CuAuBr4 (P42/m, tetragonal) by r2SCAN+rVV10 => Br EFG Vzz 49.94 10²¹ V/m², EFG asymmetry parameter η at Br 0.54, bromine-79 nuclear quadrupole resonance (NQR) frequency 195.1 MHz, ⁷⁹Br NQCC 372.8 MHz
Na2Ta2O5F2 (P21, monoclinic) by r²SCAN => magnetic moment per atom 0.00 Bohr magnetons per atom